Computed values

## h-BN (space group P6₃/mmc), nitrogen–boron complex (N_B–B_N), at the measured lattice, charge 0, atom: N with 2 B at 1.34 to 1.47 Å and 1 N at 1.43 Å, part of the defect
DFT (r2SCAN) results
remark: the vacancy's electrons may be shared out unevenly
Bader charge of N (ground state): -1.45 e
change in the Bader charge of N (from the perfect crystal): 0.77 e

## gaseous FeCp(NH2), name: amido(cyclopentadienyl)iron
binary-encounter-Bethe (BEB) theory on G0W0 levels//ωB97X-D3(BJ) results
remark: not checked against measurements
total electron-impact ionization cross section at 50 eV: 17.5 Å²
total electron-impact ionization cross section at 70 eV: 18.7 Å²
total electron-impact ionization cross section at 100 eV: 18.4 Å²
total electron-impact ionization cross section at 200 eV: 15.2 Å²
total electron-impact ionization cross section at 500 eV: 9.24 Å²
total electron-impact ionization cross section at 1000 eV: 5.71 Å²

## second intermediate in the aqueous cleavage of the Si-Si bond of Si(OH)3-Si(SiH3)2GeH3 (a cluster model of SiGe) by OH⁻, 3 further explicit waters, etchant at 1 mol/L, associative path; at this point: with the bond broken and a new group on the center
ωB97M-V/SMD//B3LYP-D4 results
intrinsic atomic orbital charge on the central Si: 1.94 e
intrinsic atomic orbital charge on the leaving Si: -0.51 e

## reaction Ni(EtCp)* + H* → Ni* + EtCpH* on Al-terminated NiAl(100), EtCpH: 1-ethylcyclopentadiene
rev-vdW-DF2 results
remark: the saddle is only one stage's, and another may be higher; DFT didn't follow the whole path; the saddle is mainly another motion than the bond's breaking
Ni-C distance in the transition state (breaking bond): 2.02 Å
C-H distance in the transition state (forming bond): 1.11 Å
magnitude of the transition state's imaginary frequency (rigid slab): 88 cm-1
net Bader charge on the adsorbate in the transition state: -2.99 e
zero-point correction to the forward barrier: 0.01 eV

## Si0.5Ge0.5(100)-(2×1), with one H on each dimer atom, then modified (added O: 3.3 per nm²), recoil ejection of SiO from the surface, kick along the outward normal to the group SiO as a whole with ligands that it shared with its neighbours, which has 3 Si-Ge and 1 O-Si bonds to the surface and whose Si lies 3.54 Å below the highest atom, 1.22 nm² cell at 0 K, one trajectory after a recoil of 14.81 eV
r2SCAN molecular dynamics results
rise of the SiO (at 6.86 fs): 0.53 Å
rise of the SiO (at 14.94 fs): 1.04 Å
rise of the SiO (at 23.72 fs): 1.52 Å
rise of the SiO (at 34.13 fs): 2.02 Å
rise of the SiO (at 46.13 fs): 2.56 Å
rise of the SiO (at 56.53 fs): 3.01 Å

## monoclinic HfO2 (space group P21/c), Nb on Hf's site next to Zr on Hf's site, charge 0, spin 1/2, about C1 symmetry, nucleus: Hf with 7 O at 2.05 to 2.24 Å, 3.39 Å from the atom with the most spin
DD-PBE0 on HSE06 geometries results
remark: hardly checked against measurements for such a metal; the isotropic part lacks core polarization
isotropic ¹⁷⁷Hf hyperfine coupling a: 6.00 MHz
axial ¹⁷⁷Hf hyperfine coupling b (A∥ = a + 2b): 0.50 MHz

## wurtzite AlN with Ca on 8.33% of the cation sites and Hf on 8.33% of the cation sites, (0001) film at -3% biaxial strain, one quasi-random Al40Ca4Hf4N48 cell, uniform polarization reversal through the layered hexagonal structure
r2SCAN+rVV10 results
remark: this method missed its lab check; real films switch at far lower fields
intrinsic coercive field from the path's steepest slope (forward): 49.2 MV/cm
intrinsic coercive field from the path's steepest slope (backward): 46.1 MV/cm

## ordered Hf₀.₅Zr₀.₅O₂ (space group Pc), tungsten–nitrogen complex (W_Hf–N_O), polar orthorhombic phase, Hf and Zr in alternate (001) planes, charge 0, at a 3-fold site of O, C1 symmetry, local vibrational mode: the only one, mainly a stretch of W-N
DFT (r2SCAN) results
share of the mode's kinetic energy (on the defect's N): 0.87
share of the mode's kinetic energy (on a W 1.78 Å from the defect's N): 0.04